First-principles data

At the r2SCAN+rVV10 level, VPS4 (P-1) shows an energy per unit area required to peel a layer from the bulk of 16.5 meV/Å^2, an E_exfoliation of 51 meV per atom, an ionisation energy I of the free-standing layer of 6.06 eV and a single-layer electron affinity of 4.63 eV.